Q: What does r2SCAN give for Sb-site Te at the 90° Ga-core Shockley partial in cubic GaSb (space group F-43m, cubic) (Burgers vector 1/6⟨112⟩, line along ⟨110⟩, glide plane (111), core structure: glide set, with the double-period reconstruction, one defect per 17.3 Å of line) (remark: this method missed its lab check in Si; includes the potential of a charged line, which depends on the cell)?
A: The defect–dislocation interaction energy, attraction counted as positive, Fermi energy 0.07 eV above the valence band edge is 0.46 eV and the defect–dislocation interaction energy, attraction counted as positive, Fermi energy 0.37 eV above the valence band edge is 0.46 eV.

Task: estimate the r2SCAN result for Ge on Y's site next to Ge on Y's site in cubic Y2O3 (space group Ia-3) (charge 0, on the Y site with 6 O at 2.25 to 2.33 Å and the Y site with 6 O at 2.28 Å, atom: O with 1 Ge at 1.77 Å and 2 Y at 2.38 to 2.47 Å, 1.8 Å from the defect).
Answer: ground-state partial charge on oxygen from Bader analysis -1.36 e and Δq_Bader(O) relative to the pristine bulk 0.11 e

Task: estimate the HSE06 ΔSCF result for a C atom (bonded to 4 Si at 1.89 to 1.90 Å; 3.2 Å from the defect's centre; 3.2 Å into the 4H-SiC from the interface at the C face (000-1) of 4H-SiC) at interstitial H (charge +1; 2.3 Å into the 4H-SiC from the interface at the C face (000-1) of 4H-SiC) in a stack of nitrided SiO2 on the polar faces of 4H-SiC (remark: atoms' shifts narrowly missed their lab check; one small model of the interface).
Answer: C 1s binding energy shift with respect to the average in the interior of defect-free 4H-SiC 0.46 eV

Task: estimate the rev-vdW-DF2//r²SCAN+rVV10 result for the reaction H(g) + Cl* → HCl(g) (abstraction by a radical) at a surface Si atom on otherwise H-covered 3C-SiC(001)-2×1 (a neighbouring Si bears H, 1.52 nm² cell) (remark: r2SCAN+rVV10 missed its lab check on barriers).
Answer: E_a from the adsorbed state 0.25 eV, transition-state energy relative to the separated reactants 0.18 eV, backward barrier from the adsorbed products 0.56 eV and effective energy barrier including the desorption step (largest climb from any state to any later state) 0.25 eV

Task: estimate the PBEsol ΔSCF on r²SCAN+rVV10 geometries result for an O atom (in ClMoO2; bonded to Mo, and to Ti of the surface) of reacted MoO2Cl2 (split into ClMoO2 (on O and Ti) and Cl (on Ti)) on clean rutile-TiO2(110) slab (coverage 0.87 per nm²) (remark: its lab check passed, but had no case like this; other products may be lower).
Answer: O 1s binding energy (referenced to the vacuum level of the adsorbate-free surface, calibrated to one measured line) 536.95 eV and E_B(O 1s) − E_B(substrate O 1s) 0.84 eV

Task: estimate the r2SCAN result for Li diffusion via vacancies in trigonal Ni2Al3 (space group P-3m1, trigonal) (on Ni's site, paired with a vacancy of Ni) (remark: not checked against measurements).
Answer: solute–vacancy binding enthalpy at 0 K (positive when the pair is bound) 0.06 eV

Task: estimate the LAK on r²SCAN geometries result for an O atom (bonded to 2 Ga and 1 Zn; 3.86 Å from the defect) at an O vacancy holding two H (charge 0; as two H on metals; the missing O was bonded to 3 Ga; nearest metals Ga at 1.8 Å, Ga at 2.1 Å, Ga at 2.2 Å, Ga at 3.1 Å and Zn at 3.4 Å) in non-crystalline Ga-Zn oxide of metal composition Ga:Zn = 5:1 (remark: such values missed their lab check; a learned potential made the glass).
Answer: ¹⁷O quadrupole coupling constant (C_Q) 5.50 MHz

Q: What does r2SCAN give for an In atom (bonded to 5 O; to 6 O without the defect; 2.50 Å from the defect) at an O vacancy (charge +2; the missing O was bonded to 2 In, 1 Ga and 1 Zn; nearest metals Zn at 2.3 Å, In at 2.5 Å, In at 2.7 Å, Ga at 2.9 Å and In at 3.1 Å) in amorphous In-Ga-Zn oxide (In:Ga:Zn = 3:1:1) (remark: not checked against measurements; a learned potential made the glass; without the cell's charged background, about 0.2 eV higher per unit of positive charge; with the core hole its sign may differ)?
A: The initial-state In 1s core-level shift (CLS) from the mean In binding energy in the defect-free film is -0.06 eV and the initial-state ΔBE(In 1s) vs. the same atom without the defect is 0.24 eV.

Task: estimate the HSE06 on r²SCAN+rVV10 geometries result for a bilayer of GaSe-type Ga2SSe (S-Ga-Ga-Se from the bottom) on GaSe in AbbA BaaB stacking (sites lettered from the bottom, anions in capitals, strained to a common lattice) (remark: not checked against measurements).
Answer: theoretical E_g 2.51 eV

Task: estimate the ωB97X-D3(BJ) result for gaseous MoO(PH2)Cl3.
Answer: net dipole moment 0.86 D

Q: What does rev-vdW-DF2 give for an ordered monolayer of the phosphonic acid C11H23O3P (R-PO(OH)2 → RPO3H* + H*, R = undec-10-enyl, H* on a surface anion) on bare monoclinic HfO2(001) (2.53 molecules per nm², 2 per cell) (remark: this kind of calculation missed its lab check; such changes were mostly too negative; the surface may rebuild to a lower form; protons moved, so the layer isn't quite the equation's product; includes a rearrangement of the surface)?
A: The ΔΦ (vacuum level shift, no band bending) is -1.89 eV.

Task: estimate the PBE0-D3(BJ)/SMD//B3LYP-D4 result for the aqueous cleavage of the Si-B bond of SiH2(OH)-BH3⁻ (a cluster model of boron-doped silicon) by HF with H3O⁺ (3 further explicit waters, etchant at 1 mol/L, its parts already together, direct path with no adduct) (remark: this method missed its lab check; the change with temperature is unreliable).
Answer: log₁₀(k_TST/s⁻¹) per bond (80 °C, [preassociated etchant] = 1 M) 2.8

Q: What does r²SCAN+rVV10 give for one N2 molecule in Zr2Al2O7 in the amorphous state (at one cell's bottleneck, in a ring of 3 Al, 2 Zr and 5 O atoms, centred 1.45 Å from the nearest atom of the undisturbed glass, closest contact N to O 2.20 Å) (remark: a learned potential made the glass; bonds of the glass change; for the intact gas, which may also react with the glass; a lower path may be missing)?
A: The diffusion jump length λ is 3.6 angstrom, the Δr_max of the glass atoms (initial to final state of the jump) is 1.7 angstrom, the single-hop migration barrier from the shallower site (coarser settings) is 0.35 eV and the hopping barrier for that one jump from its deeper minimum, using coarser settings is 3.19 eV.

Task: estimate the r2SCAN result for Rh at the Zr position in m-ZrO2.
Answer: nearest-neighbour Rh–O distance, charge state -5 1.96 angstrom and off-centre displacement of the Rh atom at charge -5 1.35 angstrom

Q: What does B3LYP-D4/C-PCM give for the second intermediate in the aqueous cleavage of the Si-O bond of SiF-O at a bridgehead of the cage Si(OSiH2O)3SiH (a cluster model of SiO2) by HF (3 further explicit waters, etchant at 1 mol/L, associative path; at this point: adduct)?
A: The Si–O_LG distance (LG: leaving group) is 1.975 angstrom.

Task: estimate the LAK on r²SCAN geometries result for a Ga atom (bonded to 4 O at 1.80 to 1.91 Å) in amorphous In-Ga oxide (In:Ga = 3:1) (defect-free, quenched sample 8) (remark: such values missed their lab check; a learned potential made the glass).
Answer: ⁷¹Ga quadrupole coupling C_Q (eQV_zz/h) -25.0 MHz

Q: What does r2SCAN give for an O atom (bonded to 1 Ga and 2 Zn; 1.96 Å from the defect) at an O vacancy (charge +2; the missing O was bonded to 2 Ga and 1 Zn; nearest metals Ga at 1.9 Å, Ga at 2.0 Å, Zn at 2.0 Å, Zn at 3.2 Å and Ga at 3.3 Å) in non-crystalline Ga-Zn oxide of metal composition Ga:Zn = 2:1 (remark: not checked against measurements; a learned potential made the glass; includes a lasting rearrangement of the glass; without the cell's charged background, about 0.2 eV higher per unit of positive charge; with the core hole its sign may differ)?
A: The initial-state O 1s core-level shift (CLS) from the mean O binding energy in the defect-free film is -0.28 eV and the initial-state ΔBE(O 1s) vs. the same atom without the defect is 0.54 eV.

Q: What does TASK on r²SCAN geometries give for 4H-SiC (P63mc) with O on 1.56% of the Si sites (7.6×10²⁰ cm⁻³) (periodic array of neutral dopants, site beside 4 C (hexagonal), at the undoped r2SCAN lattice, site symmetry m, no spin-orbit coupling) (remark: not checked against measurements; another form is close in energy, and other methods may prefer it)?
A: The spin magnetic moment per dopant atom is 2 μ_B, the site-projected magnetic moment of O is 0.14 μ_B and the magnetic moment on the neighbours of O is 0.85 μ_B.

Task: estimate the optB88-vdW on rev-vdW-DF2 geometries result for an ordered monolayer of the phosphonic acid C10H6F17O3P (R-PO(OH)2 → RPO3* + H2, R = 1H,1H,2H,2H-perfluorodecyl) on (111) face of bare platinum (3.75 molecules per nm², 1 per cell) (remark: not checked against measurements).
Answer: ΔE_rxn per molecule (vs uncoated surface + gas, negative if favourable) -1.03 eV

Task: estimate the RPBE//rev-vdW-DF2 result for the surface reaction (CH3)3CNH2_ads → CH3C(CH2)(CH3)NH2_ads + H_ads on Mo(110) with 10.7 × 10¹⁴ cm⁻² of preadsorbed CO (1.12 nm² cell).
Answer: transition-state energy relative to the adsorbed reactant 3.17 eV

Task: estimate the HSE06 (partly with r²SCAN force constants) + T-matrix and Boltzmann transport result for Cr at the Al position in AlN (neutral, 3 unpaired electrons, 1e20 defects/cm³) (remark: the same calculation in r2SCAN missed its lab check; leaves out scattering by the defect's spin or reorientation; from a small supercell, whose images affect the defect strongly; the force constants are rough).
Answer: average phonon-defect relaxation rate 1/τ at 2 THz, force-constant change only 2.3 ns⁻¹, average phonon-defect relaxation rate 1/τ at 3 THz, force-constant change only 17 ns⁻¹, average phonon-defect relaxation rate 1/τ at 4 THz, force-constant change only 84 ns⁻¹, average phonon-defect relaxation rate 1/τ at 6 THz, force-constant change only 110 ns⁻¹, average phonon-defect relaxation rate 1/τ at 8 THz, force-constant change only 61 ns⁻¹ and average phonon-defect relaxation rate 1/τ at 12 THz, force-constant change only 26 ns⁻¹

Q: What does HSE06+rVV10 on r²SCAN+rVV10 geometries give for free-standing monolayer 1T-PtSe2 with one Pt vacancy and one adsorbed Co atom (remark: the same calculation in r2SCAN+rVV10 missed its lab check; the top is a crossing of two electronic states)?
A: The energy relative to an adatom on the pristine sheet at the transition state for passing through is -0.13 eV.

Q: What does ωB97X-D3(BJ) give for the gas-phase proton-transfer reaction Si(OCH3)3(OH) + H2O → Si(OCH3)2(OH)2 + CH3OH?
A: The R_Si–O (reacting bond in reactant 1) is 1.63 angstrom, the Mayer bond order of the reacting Si-O bond in the first reactant is 1.21, the Hirshfeld atomic charge on silicon in reactant 1 is 0.55 e, the H–O interatomic distance for the bond undergoing reaction in the second reactant is 0.96 angstrom and the MBO of the reacting H–O bond in reactant 2 is 1.00.

Task: estimate the HISS result for Ni on La's site in hexagonal La2O3 (space group P-3m1) (net spin 5 μB at charge +2 and 4 μB at charge +1) (remark: the same atoms are lower as another defect; the spin is unsure).
Answer: mass-weighted structural difference ΔQ = (Σ m_i ΔR_i²)^½ between charge states +2 and +1 3.72 amu^½ Å and maximum ionic displacement between the +2 and +1 charge states 0.21 angstrom

Q: What does r2SCAN give for an O atom (bonded to 2 In and 1 Ga; 2.87 Å from the defect) at an O vacancy holding one H (charge +1; as H on metal; the missing O was bonded to 1 In and 2 Ga; nearest metals Ga at 1.6 Å, Ga at 2.0 Å, In at 2.5 Å, Ga at 3.3 Å and Ga at 3.6 Å) in non-crystalline In-Ga oxide of metal composition In:Ga = 1:5 (remark: not checked against measurements; a learned potential made the glass; without the cell's charged background, about 0.2 eV higher per unit of positive charge; with the core hole its sign may differ)?
A: The initial-state O 1s core-level shift (CLS) from the mean O binding energy in the defect-free film is -0.10 eV and the initial-state ΔBE(O 1s) vs. the same atom without the defect is 0.20 eV.

Task: estimate the r²SCAN on HSE06 geometries result for the complex formed by Si at the Ga position and Be at the Ga position in beta-Ga2O3 (space group C2/m, monoclinic) (charge +1, spin 1/2, on the Ga site with 4 O at a mean 1.84 Å and the Ga site with 4 O at a mean 1.84 Å, about Cs symmetry, nucleus: Ga with 4 O at 1.83 to 1.87 Å, 3.37 Å from the atom with the most spin, mean of 2 alike).
Answer: C_Q(⁶⁹Ga) 21.9 MHz and Voronoi spin population of the atom 0.000 electrons

Task: estimate the LAK on r²SCAN geometries result for an O atom (bonded to 1 Ga and 2 Zn at 1.80 to 1.96 Å) (the higher in coupling of 2 such) in non-crystalline Ga-Zn oxide of metal composition Ga:Zn = 1:1 (defect-free, quenched sample 7) (remark: such values missed their lab check; a learned potential made the glass).
Answer: ¹⁷O quadrupole coupling constant (C_Q) 5.26 MHz

Q: What does PBEsol ΔSCF on r²SCAN+rVV10 geometries give for a C atom (bonded to O and Cr; one of 5 alike) of intact adsorbed Cr(CO)6 on clean (010)-oriented NiSi surface (Pnma convention, b shorter than a and c) (coverage 0.89 per nm²) (remark: its lab check passed, but had no case like this; the thin slab distorts; the surface is metastable, as it has a lower form; at best metastable, as a reacted form is lower; a charge-transfer final state, so the main line may lie higher)?
A: The binding energy of the C 1s photoemission line (zero at the Fermi level, calibrated using one measured line) is 286.10 eV.

Q: What does HISS give for a regular Si atom (as a self-trapping site) near the interface of SiO2 on Si3N4 (0.8 Å into the amorphous SiO2 from interface 2, at a site bonded to 1 N + 3 O) (remark: one site in one model; shallow levels aren't counted)?
A: The charge state stable throughout the band gap of amorphous Si3N4 is 0.00 e.

Task: estimate the r²SCAN-D4//ωB97X-D3(BJ) result for the pre-reactive complex for the protonolysis reaction Ta(CH3O)5 + HCOOH → Ta(CH3O)4(HCOO) + CH3OH in the gas phase (singlet) (remark: not checked against measurements).
Answer: enthalpy relative to the separated reactants at 298 K -38.7 kJ mol⁻¹

Task: estimate the PBEsol result for the band of the rock of CH3 bonded to Si (mixed with the wag of SiH2 bonded to C and Si; 2 modes per cell) at the reacting site after the step SiH3CH3(g) → SiH2CH3* + H* (at the two atoms of one dimer (bare Si and bare Si)) on Si0.5Ge0.5(001)-2×1 (clean) (2.5 nm² cell) (remark: not checked against measurements; the product may have lower forms; rough, from few k-points).
Answer: integrated IR absorption intensity per cell, summed over both in-plane polarisations 180 km/mol

Q: What does BEEF-vdW on rev-vdW-DF2 geometries give for an ordered monolayer of the carboxylic acid C12H25NO2 (R-COOH → RCOO* + ½ H2, R = 11-aminoundecyl) on bare Cu(100) (remark: this kind of calculation missed its lab check)?
A: The surface coverage that minimizes the energy per molecule (out of 3.94, 4.51 and 5.26) is 4.51 molecules/nm².